Sn4As (space group I4/mmm)
functional: PBE
density: 6.935 g/cm³
mean distance to the nearest neighbour: 3.150 Å
lattice constant a: 3.610 Å
lattice constant c: 20.20 Å
mean distance from the Sn site to its first shell of neighbours: 3.354 Å

rock-salt gallium phosphide (space group Fm-3m)
functional: PBEsol
density: 5.073 g/cm³
mean distance to the nearest neighbour: 2.545 Å
lattice constant a: 5.090 Å
shortest distance from Ga to another atom: 2.545 Å
experimental value: GaP (cubic -43m, F-43m): density 4130 kg/m³

Hg3SiO5 (space group P4/nmm)
functional: PBE
density: 9.097 g/cm³
mean distance to the nearest neighbour: 1.945 Å
lattice constant a: 7.044 Å
lattice constant c: 5.224 Å
mean distance from the Hg site to its first shell of neighbours: 2.432 Å

W2CrO9 (space group P4/mmm)
functional: PBEsol
density: 5.928 g/cm³
mean distance to the nearest neighbour: 1.857 Å
lattice constant a: 3.760 Å
lattice constant c: 11.17 Å
mean distance from the Cr site to its 6 nearest neighbours: 1.846 Å

Sr3HfSnO7 (space group I4mm)
functional: PBEsol
density: 6.484 g/cm³
mean distance to the nearest neighbour: 2.166 Å
lattice constant a: 4.084 Å
lattice constant c: 20.64 Å
mean distance from the Sn site to its 6 nearest neighbours: 2.042 Å

ScTiIr6B (space group F-43m)
functional: PBE
density: 16.28 g/cm³
mean distance to the nearest neighbour: 2.242 Å
lattice constant a: 8.004 Å
mean distance from the Ti site to its 12 nearest neighbours: 2.831 Å

ordered Ga0.5Al0.5Ni (space group Fm-3m)
functional: PBE
density: 7.261 g/cm³
mean distance to the nearest neighbour: 2.515 Å
lattice constant a: 5.807 Å
mean distance from the Ga site to its 8 nearest neighbours: 2.515 Å

TlInAsCl (space group Fmmm)
functional: PBE
density: 5.989 g/cm³
mean distance to the nearest neighbour: 2.847 Å
lattice constant a: 7.089 Å
lattice constant b: 10.99 Å
lattice constant c: 12.23 Å
mean distance from the Cl site to its 2 nearest neighbours: 2.671 Å

TiSiC2 (space group P6_3mc)
functional: r²SCAN
density: 3.544 g/cm³
mean distance to the nearest neighbour: 1.932 Å
lattice constant a: 3.200 Å
lattice constant c: 21.13 Å
mean distance from the Ti site to its 4 nearest neighbours: 2.012 Å

PbGe2Si7 (space group R3m)
functional: PBEsol
density: 4.126 g/cm³
mean distance to the nearest neighbour: 2.391 Å
lattice constant a: 3.955 Å
lattice constant c: 48.95 Å
mean distance from the Pb site to its 4 nearest neighbours: 2.584 Å

Ta4RhAl11 (space group C222)
functional: LDA
density: 7.666 g/cm³
mean distance to the nearest neighbour: 2.666 Å
lattice constant a: 5.357 Å
lattice constant b: 8.449 Å
lattice constant c: 10.75 Å
mean distance from the Rh site to its 12 nearest neighbours: 2.777 Å

Ga2B4N5As (space group Cm)
functional: r²SCAN+rVV10
density: 3.555 g/cm³
mean distance to the nearest neighbour: 1.565 Å
lattice constant a: 14.66 Å
lattice constant b: 2.578 Å
lattice constant c: 8.855 Å
β of the conventional cell: 113.8 °